monoclinic Ba1 Hg2 Mg3 (space group C2/m, monoclinic) was studied in r2SCAN, where its B$_0$ equals 36 GPa.
cubic Hf1 La3 O1 (space group Pm$\bar{3}$m, cubic) was studied in r²SCAN+rVV10, where its B$_0$ equals 69 GPa.
Within r2SCAN, Ti6CN2 (space group P42/mnm) is found to have a B$_0$ of 209 GPa.
Within r²SCAN+rVV10, rhombohedral Cu3 K3 P2 (space group R$\bar{3}$m, rhombohedral) is found to have a B$_0$ of 33 GPa.
Within r2SCAN, Ni3PtGa4 (space group R3) is found to have a B$_0$ of 169 GPa.
tetragonal As4 Cd2 Ge1 Si1 (space group I$\bar{4}$, tetragonal) was studied in r²SCAN+rVV10, where its B$_0$ equals 67 GPa.
Within r2SCAN, tetragonal Ga2 O1 Y4 (space group I4/mmm, tetragonal) is found to have a B$_0$ of 77 GPa.
tetragonal Ag1 Mg1 Zr1 (space group P4/nmm, tetragonal) was studied in r2SCAN, where its B$_0$ equals 74 GPa.